Calculated properties

rearranged F-bearing amorphous HfO2 surface at an adsorbed HF coverage of 5.0 nm⁻², removal of one surface atom as H2O(g), 1.20 nm² surface cell by r²SCAN+rVV10 (remark: not checked against measurements; a rebuilt layer, which a real surface needn't reach; an upper bound; one patch of a glass that a learned potential made) -> ΔE_removal at the most favorable site found, with any ligands drawn from the surface 1.45 eV
beta-gallium sesquioxide, magnesium–chlorine defect pair (MgGa–ClO), charge state 0, Ga site with 6 O neighbours at 1.94–2.07 Å and O site with 3 Ga neighbours at 1.84–1.94 Å by r2SCAN meta-GGA (remark: such values missed their lab check, which had only other elements) -> Ga 2p XPS binding energy shift from the pristine host (initial-state approximation, one atom 2.6 Å away from the defect center) 0.39 eV, Ga 2p XPS binding energy shift from the pristine host (initial-state approximation, one atom 3.0 Å away from the defect center) 0.79 eV, initial-state Ga 2p ΔBE referenced to the defect-free host (1 atom, distance to defect center 3.8 Å, algebraic minimum over 2 nonequivalent sites at that distance) -0.23 eV, Ga 2p BE shift vs. defect-free bulk in the initial-state approximation (single atom 3.8 Å from the defect centre, higher-valued of 2 environments at this distance) -0.15 eV
the reactant complex of the gas-phase abstraction Rh(MeCp)(chd) + O → Rh(cyclo[C(CH2)CHCHCHCH])(chd) + OH, triplet; chd: 1,3-cyclohexadiene by ωB97X-D3(BJ) -> C-H bond length (bond that breaks during the reaction) 1.10 Å, MBO of the C–H bond that breaks in the reaction 0.96, separation of the oxygen and hydrogen atoms between which the reaction forms a bond 3.10 Å, bond order (Mayer) of the O–H bond formed on going from reactants to products 0.00
gaseous InMe2(SMe), name: (methanethiolato)dimethylindium by G0W0@ωB97X-D3(BJ)//ωB97X-D3(BJ) (remark: not checked against measurements) -> binding energy of occupied level 2 counted down from the HOMO, degenerate levels counted once 9.2 eV, binding energy of occupied level 3 counted down from the HOMO, degenerate levels counted once 9.7 eV, binding energy of occupied level 4 counted down from the HOMO, degenerate levels counted once 11.9 eV, binding energy of occupied level 5 counted down from the HOMO, degenerate levels counted once 13.2 eV, binding energy of occupied level 6 counted down from the HOMO, degenerate levels counted once 13.9 eV, binding energy of occupied level 7 counted down from the HOMO, degenerate levels counted once 14.7 eV
elemental ruthenium [Fm-3m], hydrostatic tensile loading by r2SCAN meta-GGA (remark: run without spin, though a magnetic state lies lower at the highest stress; past the first instability in r2SCAN) -> energy change ΔE from the unstrained state at 16% average linear strain 1811.0 meV/atom, energy change ΔE from the unstrained state at 18% average linear strain 2142.3 meV/atom
bare Mo(110) surface, Co atom (in C11H10Co2O5; bonded to 4 C and Co, and to Mo of the surface) of the adsorbed product of the step CCTBA → CO* + C11H10Co2O5* (CCTBA dissociates at its Co-C bond), surface coverage 0.89 nm⁻² by r²SCAN ΔSCF on r²SCAN+rVV10 geometries (remark: its lab check passed, but had no case like this; its calibration, in a metal, may not carry over; the product may have lower forms; less sure for a transition metal in a compound) -> Co 2p3/2 core-level binding energy (CLBE, Fermi-level reference, aligned to one measured peak) 779.24 eV
antiferrodistortive strontium titanium trioxide, gold incorporated on the titanium sublattice (AuTi), q = 0, S = 1/2, approximately C1 symmetry by DD-PBE0 on HSE06 geometries (remark: this charge is never the stable one; some of the distortion may be the host's own) -> sum of Au atomic spin populations 0.42 electrons, sum of O atomic spin populations 0.50 electrons, sum of Sr atomic spin populations -0.01 electrons, sum of Ti atomic spin populations 0.09 electrons
wurtzite GaN [P63mc], Ca on Ga's site next to Mn on Ga's site, net spin 3 μB at charge 0 and 4 μB at charge -1 by HISS (remark: such values missed their lab check) -> photoluminescence linewidth at 0 K for recombination of a conduction-band electron with the defect in charge state 0 0.55 eV, photoluminescence linewidth at 0 K for recombination of a valence-band hole with the defect in charge state -1 0.42 eV
rearranged F-bearing amorphous SiO2 surface at an adsorbed HF coverage of 4.1 nm⁻², 1.45 nm² surface cell by r²SCAN+rVV10 (remark: a rebuilt layer, which a real surface needn't reach; one patch of a glass that a learned potential made) -> lowest unoccupied state in the upper half of the slab, referenced to the vacuum level -2.48 eV
a-In–Ga–Zn–O with cation ratio In:Ga:Zn = 1:4:1, O atom (neighbours Ga at 1.83 Å (which has 4 O), Ga at 1.90 Å (4 O), Zn at 2.00 Å (4 O); 2.4 Å from the defect) at an O vacancy (charge +2; the missing O was bonded to 2 Ga and 1 Zn; nearest metals Ga at 2.3 Å, Zn at 2.4 Å, Ga at 2.6 Å, Ga at 3.5 Å and Ga at 3.6 Å) by LAK on r²SCAN geometries (remark: such values missed their lab check; a learned potential made the glass) -> ¹⁷O quadrupolar coupling constant C_Q 4.78 MHz, ηQ 0.78
the reaction SiH4* + Cl* → SiH3* + HCl* on Si-terminated IrSi(011) (axes b < a < c) precovered with 8.9 Cl per nm², 1.57 nm² cell by r²SCAN+rVV10//rev-vdW-DF2 (remark: the same calculation in rev-vdW-DF2 missed its lab check on clean surfaces' barriers; DFT didn't follow the whole path) -> reverse activation energy relative to the separately adsorbed products 1.57 eV, change in apparent activation energy relative to the clean surface, both measured from the gas phase 0.43 eV
pristine TiN(100) after an uptake of 8.4 O atoms nm⁻², recoil ejection of O from the surface, outermost O atom with 2 O-Ti bonds to the surface, 11.04 eV recoil along the outward surface normal, 0.71 nm² cell, 0 K, single trajectory by r²SCAN molecular dynamics -> atomic-sphere magnetic moment of the O at t = 4.76 fs 0.00 μB, atomic-sphere magnetic moment of the O at t = 10.06 fs 0.00 μB, atomic-sphere magnetic moment of the O at t = 15.3 fs 0.83 μB, atomic-sphere magnetic moment of the O at t = 22.61 fs 0.95 μB, atomic-sphere magnetic moment of the O at t = 31.05 fs 1.12 μB, atomic-sphere magnetic moment of the O at t = 40.64 fs 1.20 μB
MoF5 adsorbed on Si-terminated Mo3Si(110) precovered with 7.4 Cl per nm², 1.35 nm² cell by optB88-vdW//rev-vdW-DF2 (remark: the same calculation in rev-vdW-DF2 missed its lab check on clean surfaces; the layer rearranges into a higher form than its reference, and a lower one may exist; it may split as it lands) -> ΔE_ads (negative for stable adsorption) -1.16 eV
pristine Cu(100) surface, reaction CoCp(CO)2 → Co(C5H5)(CO)* + CO* (dissociative adsorption), 1.01 nm² surface cell by RPBE//r²SCAN+rVV10 (remark: r2SCAN+rVV10 missed its lab check on barriers; a higher saddle may lie on the way; a structure isn't fully relaxed) -> TS energy vs. separated reactants 0.62 eV, reverse barrier 0.32 eV
m-zirconium(IV) oxide, gallium–gallium defect pair (GaZr–GaZr), charge -1, spin 1/2, about C1 symmetry, nucleus: O with 1 Ga at 1.91 Å and 2 Zr at 2.10 to 2.13 Å, 2.77 Å from the atom with the most spin by r²SCAN on HSE06 geometries (remark: this charge is never the stable one; in a test radical the isotropic part was over 25% off the all-electron value) -> isotropic part of the ¹⁷O hyperfine tensor -3.66 MHz, anisotropic ¹⁷O hyperfine coupling constant b (A∥ = a + 2b) -3.77 MHz
reaction Cu(hfac)(cod)(g) + 2 Al(C2H5)3(g) → CuAl(s) + Al(C2H5)2(hfac)(g) + cod(g) + 2 C2H4(g) + 2 C2H6(g), cod: 1,5-cyclooctadiene, hfac: hexafluoroacetylacetonate by rev-vdW-DF2 (remark: this method missed its lab check, putting depositions too far uphill) -> reaction energy (electronic) -2.17 eV, reaction Gibbs energy at 200 °C with all gaseous species at partial pressures of 1 bar -3.99 eV, reaction Gibbs energy at 300 °C with all gaseous species at partial pressures of 1 bar -4.35 eV, reaction Gibbs energy at 400 °C with all gaseous species at partial pressures of 1 bar -4.70 eV
amorphous Ga-Zn oxide (Ga:Zn = 1:5), O atom (bonded to 1 Ga and 3 Zn; 3.21 Å from the defect) at an O vacancy holding two H (charge 0; as two H on metals; the missing O was bonded to 1 Ga and 3 Zn; nearest metals Ga at 1.6 Å, Zn at 2.1 Å, Zn at 2.2 Å, Zn at 3.0 Å and Zn at 3.5 Å) by r2SCAN meta-GGA (remark: not checked against measurements; a learned potential made the glass; includes a lasting rearrangement of the glass; with the core hole its sign may differ) -> initial-state contribution to the O 1s binding energy shift from the average over O atoms in the defect-free film 0.17 eV, initial-state contribution to the O 1s binding energy shift, referenced to the same atom with no defect present 0.04 eV
aqueous-phase Si–O bond scission in the SiO2 cluster model Si(OH)3-OSiH3 by HF in the presence of H3PO4, 1 M pre-complexed etchant, +3 explicit H2O, associative route by PBE0-D3(BJ)/SMD//B3LYP-D4 (remark: this method missed its lab check) -> Gibbs energy ΔG of the 2nd intermediate (addition complex) relative to the infinitely separated reactants at 25 °C 29.5 kJ mol⁻¹
C adatom on the Al-terminated Al3Ta(110) surface, 1.4 C/nm², most stable site by RPBE on rescaled rev-vdW-DF2 geometries (remark: the same calculation in rev-vdW-DF2 missed its lab check on pure metals) -> C adatom binding energy (gas reference: CH4 − 2 H2, exothermic negative) 3.01 eV
a 6-atom In cluster on Pt(111), unreacted with the surface by r²SCAN+rVV10 (remark: this method missed its lab check; a larger cell may hold a lower, longer shape; the program warned about an electronic state) -> ΔE(upright or heaped − flat-lying) 1.40 eV
RhCl3 on O/Rh(111) at an O precoverage of 9.9 atoms/nm², surface cell area 1.01 nm² by rev-vdW-DF2 (remark: this method missed its lab check on clean surfaces; the layer rearranges into a higher form than its reference, and a lower one may exist; the search may have missed a lower arrangement of the layer) -> ΔE_ads (negative for stable adsorption) -2.47 eV
gaseous W(OH)4Cl by ωB97X-D3(BJ) -> dipole moment 0.44 D
substitutional N on an O site with added H near the amorphous Al2O3/amorphous InGaZnO4 interface, 0.2 Å from interface 1 on the amorphous InGaZnO4 side by r2SCAN meta-GGA (remark: one site in one model; includes a wider rearrangement of the stack; not checked against measurements) -> H binding energy relative to interstitial H 4.7 Å into a-InGaZnO4, positive if bound, EF at the CBM of a-InGaZnO4 0.78 eV
Mg2 on θ-TaN(0001) terminated by a full NH layer in place of the next N, lowest-lying isomer found, unreacted with the support by r²SCAN+rVV10 (remark: this method missed its lab check; the program warned about an electronic state; the slab's magnetism may be an artefact; an idealized termination) -> cluster binding energy per atom vs. separated adatoms on the surface (positive = bound) -0.05 eV, single-atom removal energy, referenced to an isolated adatom on the surface -0.09 eV, per-atom energy with the bulk metal as zero -0.14 eV, energy released per atom on forming the adsorbed cluster from free gas-phase atoms (positive if exothermic) 1.95 eV
Ni(111) with an adatom, reaction Ni(HCOO)* + HCOOH(g) → Ni(HCOO)2* + 0.5 H2(g) at the added Ni atom (originally bonded to 3 Ni), 1.30 nm² cell by rev-vdW-DF2//r²SCAN+rVV10 (remark: not checked against measurements; a state may be metastable) -> reaction energy for uptake of the ligand -0.73 eV
alpha-Al2O3 [R-3c], C on Al's site next to a vacancy of O, net spin 1 μB at charge +2 and 0 μB at charge +1 by HSE06 hybrid DFT (remark: one charge is never the lowest (negative U); a lower electronic state was found; one vibration describes it poorly; such values missed their lab check) -> Huang–Rhys S of the final charge state +2 after a vertical transition at the geometry of charge state +1 24, ħω_eff, charge state q = +2, along the +2/+1 configuration coordinate 104 meV, Huang–Rhys S of the final charge state +1 after a vertical transition at the geometry of charge state +2 53, ħω_eff, charge state q = +1, along the +2/+1 configuration coordinate 57 meV, photoluminescence linewidth at 0 K for recombination of a conduction-band electron with the defect in charge state +2 0.57 eV
ordered Mg0.5Zn0.5Se [P-4m2], hafnium incorporated on the magnesium sublattice (HfMg), ordered alloy by r²SCAN+rVV10 -> minimum Hf–Se interatomic distance in charge state +2 2.54 Å, Hf dopant offset from the lattice site at q = +2 0.01 Å, minimum Hf–Se interatomic distance in charge state +1 2.59 Å, Hf dopant offset from the lattice site at q = +1 0.00 Å, minimum Hf–Se interatomic distance in charge state 0 2.54 Å, Hf dopant offset from the lattice site at q = 0 0.39 Å
moly disilicide [I4/mmm], O bound to the Mo vacancy, oxygen with 3 Si in its first coordination shell by r2SCAN meta-GGA -> lowest of the three local vibrational mode energies of O (host atoms fixed) 41 meV, ħω_2 of O in the frozen host (ω1 ≤ ω2 ≤ ω3) 47 meV, highest O vibrational frequency ħω in the rigid-lattice approximation 78 meV
a-In–Ga–Zn–O with cation ratio In:Ga:Zn = 2:1:1, Ga atom (with a share of the trapped electrons; neighbours O at 1.99, 2.05, 2.06 and 2.18 Å; nearest metal Ga at 2.64 Å; 1.58 Å from the defect) at an O vacancy with one H 2.1 Å away (charge -1; as H on metal; the missing O was bonded to 2 Ga and 1 Zn; the metals nearest to the vacant site are Ga at 1.6 Å, Zn at 1.9 Å, Ga at 1.9 Å, Ga at 2.7 Å and Zn at 3.4 Å) by LAK ΔSCF on r²SCAN geometries (remark: not checked against measurements; a learned potential made the glass; it may ionize in a larger cell; metals trap two of the electrons, and in HSE06 such forms are almost never as stable as charge +1; without the cell's charged background, about 0.2 eV higher per unit of positive charge) -> XPS chemical shift ΔEb of the Ga 2p level relative to its mean in the defect-free film -0.22 eV
H_i in a-Al-Sn-Zn-O (Al:Sn:Zn = 1:2:4) by HSE06 (relaxed in HSE06) (remark: a learned potential made the glass; probably too shallow; leaves out levels buried in the valence band) -> standard deviation across sites of the occupied Kohn–Sham hydrogen level, in the -1 charge state 0.30 eV
titanium trialuminide [I4/mmm], argon interstitial migration, equilibrium site Ar in place of an ejected Al, saddle of highest energy on the (001) in-plane path, Ar with 4 nearest Al and 2 nearest Ti, host Al moved off lattice sites by r2SCAN meta-GGA (remark: rough, from a coarse k-mesh) -> relaxation volume 31.2 Å³
indium gallium zinc oxide [P2/m], vacancy–gallium defect pair (VZn–GaZn), ordered cations, spin moment of 1 μB in the +2 charge state and 0 μB in the +1 charge state by HISS (remark: one charge is never the lowest (negative U); such values missed their lab check) -> Franck–Condon relaxation energy in charge state +2 after a vertical transition from charge state +1 1.57 eV, Huang–Rhys S of the final charge state +2 after a vertical transition at the geometry of charge state +1 42, ħω_eff, charge state q = +2, along the +2/+1 configuration coordinate 34 meV, Franck–Condon relaxation energy in charge state +1 after a vertical transition from charge state +2 1.71 eV, Huang–Rhys S of the final charge state +1 after a vertical transition at the geometry of charge state +2 42, ħω_eff, charge state q = +1, along the +2/+1 configuration coordinate 37 meV